Calculations on Hf₂Nb₂CN [Cmmm] with r²SCAN yield a mass density of 10.62 g/cc, an average nearest-neighbour interatomic distance of 2.171 Å, an a-axis lattice constant of 7.225 Å, a lattice constant b of 7.607 Å, a c-axis length of 3.238 Å and a mean Nb-site bond distance (CN = 3) of 2.172 Å.